DFT results

With r2SCAN+rVV10, we obtain for bis(ethylcyclopentadienyl)ruthenium adsorbed on a full inhibitor layer of 3-hexyne (bound by hexyne → C6H9* + ½ H2; 2.7 per nm²), less one molecule per cell, on clean copper (111) surface (in-plane cell area 1.48 nm²) a closest H···Cu contact, H of the molecule to Cu of the surface of 2.77 Å, a z(Ru, precursor) − z(top heavy atom, undisturbed layer) of 1.5 Å and a total Bader charge of the adsorbed molecule of -0.02 e.
Calculations on (1-ethyl-1,4-cyclohexadiene)(ethylbenzene)ruthenium adsorbed on Cu2O(100) with 5.6 bridging OH/nm² (model of native copper oxide) (in-plane cell area 1.43 nm²) with r2SCAN+rVV10 (remark: crowded by its periodic images) yield a closest H···Cu contact, H of the molecule to Cu of the surface of 2.51 Å, a Δd_max(Ru–C)/d_0 upon adsorption of 4 % and a total Bader charge of the adsorbed molecule of -0.01 e.